Simulation summary

Calculations on ordered Cs2.5K0.5Sb (P-6m2) with TM (remark: doubtful: it includes the strain energy of another functional's geometry) yield a ΔHf of -0.41 eV atom⁻¹.

With PET-MAD-S 1.6 (machine-learned potential), we obtain for HfBiSb (Pma2) (2/2 superlattice) a ΔHf of -0.23 eV atom⁻¹.

Calculations on a sheet of ordered Ga0.5Al0.5Se0.5S0.5 with rVV10 yield a ΔHf of -0.72 eV atom⁻¹.

With optPBE-vdW, we obtain for BeMgCdSSe2 (Pmm2) (1/1 superlattice) (remark: doubtful: it includes the strain energy of another functional's geometry) a ΔHf of -0.94 eV atom⁻¹.

Calculations on CsSbS2 (R3m) with HSE06 hybrid DFT yield a ΔHf of -0.64 eV atom⁻¹.

Calculations on Sr2OTe (P4/nmm) with AM05 (remark: doubtful: it includes the strain energy of another functional's geometry) yield a ΔHf of -2.21 eV atom⁻¹.

Calculations on ordered Pt2AgIn0.5Ga0.5 (P4/mmm) (1/1 superlattice) with DFT (PBEsol) yield a ΔHf of -0.31 eV atom⁻¹.

Calculations on Sr4CuAuBi2 (P4/mmm) (1 + 1 superlattice) with DFT-LDA (remark: doubtful: it includes the strain energy of another functional's geometry) yield a ΔHf of -0.66 eV atom⁻¹.

Calculations on ordered MgAgAs0.5P0.5 (P4mm) (1/1 superlattice) with PET-OMAD-S (machine-learned potential) yield a ΔHf of -0.31 eV atom⁻¹.

With DFT-LDA, we obtain for WV2Re2Al (Imm2) (1/1 superlattice) (remark: doubtful: it includes the strain energy of another functional's geometry) a ΔHf of -0.05 eV atom⁻¹.

Calculations on RhPt2Al2 (Cmmm) with PET-OMat-S (machine-learned potential) yield a ΔHf of -0.90 eV atom⁻¹.

Calculations on ordered TaTeSe1.5S1.5 (Pm) (1/1 superlattice) with DFT (PBEsol) yield a ΔHf of -0.52 eV atom⁻¹.

With optPBE-vdW, we obtain for PdAuNiSn2 (P3m1) (remark: doubtful: it includes the strain energy of another functional's geometry) a ΔHf of -0.20 eV atom⁻¹.

With DFT-LDA, we obtain for Ti2Co4CuRh (P4/mmm) (1 + 1 superlattice) (remark: doubtful) a ΔHf of -0.37 eV atom⁻¹.

Calculations on ordered Pd2Te0.5S0.5 (P-6m2) (1/1 superlattice) with DFT-LDA yield a ΔHf of -0.20 eV atom⁻¹.

With rev-vdW-DF2, we obtain for ordered GeIn0.5Ga0.5BiSe (P3m1) (2/2 superlattice) a ΔHf of -0.16 eV atom⁻¹.

With MS-B86bl, we obtain for ordered Mg0.5Zn0.5PbBi2 (P4/mmm) (1/1 superlattice) (remark: doubtful: it includes the strain energy of another functional's geometry) a ΔHf of 0.05 eV atom⁻¹.

With DFT-LDA, we obtain for Ta2S (P4/nmm) (remark: doubtful: it includes the strain energy of another functional's geometry) a ΔHf of -0.75 eV atom⁻¹.

With DFT (PBEsol), we obtain for Ti2Zn3Rh3 (R-3m) (1/1 superlattice) a ΔHf of -0.43 eV atom⁻¹.

Calculations on MgHfZr (P21/m) (2/2 superlattice) with MS-B86bl (remark: doubtful: it includes the strain energy of another functional's geometry) yield a ΔHf of 0.04 eV atom⁻¹.

With GAM, we obtain for ordered Hf0.5Zr0.5TiIr (Imm2) (1/1 superlattice) a ΔHf of -0.64 eV atom⁻¹.

Calculations on D019 WIr3 (P63/mmc) with MACE-MPA-0 (machine-learned potential) yield a ΔHf of -0.35 eV atom⁻¹.

Calculations on RbAlBiH (R3m) with r²SCAN+D4 (remark: doubtful: it includes the strain energy of another functional's geometry) yield a ΔHf of -0.31 eV atom⁻¹.

With r2SCAN meta-GGA, we obtain for NbMo2Al (P4/mmm) a ΔHf of -0.09 eV atom⁻¹.

Calculations on TaNb2Mo3 (Cmmm) with WC (remark: doubtful: it includes the strain energy of another functional's geometry) yield a ΔHf of -0.15 eV atom⁻¹.

Calculations on Hf2RuRh (P4/mmm) (2/2 superlattice) with DFT (PBEsol) yield a ΔHf of -0.79 eV atom⁻¹.

Calculations on KBaSb (P63/mmc) with TPSS yield a ΔHf of -0.87 eV atom⁻¹.

Calculations on ordered InBr0.5Cl0.5 (Pmmm) (3/3 superlattice) with DFT (PBEsol) yield a ΔHf of -0.71 eV atom⁻¹.

Calculations on Ni2Sn2Al (P-3m1) with HSE06 hybrid DFT yield a ΔHf of -0.26 eV atom⁻¹.

Calculations on Ba2CuO3 (Immm) with HSE06 hybrid DFT yield a ΔHf of -1.95 eV atom⁻¹.

With BEEF-vdW, we obtain for In2S (R-3m) (remark: doubtful: it includes the strain energy of another functional's geometry) a ΔHf of -0.32 eV atom⁻¹.

With DFT-LDA, we obtain for Zr4CuAs (P4/mcc) (remark: doubtful: it includes the strain energy of another functional's geometry) a ΔHf of -0.50 eV atom⁻¹.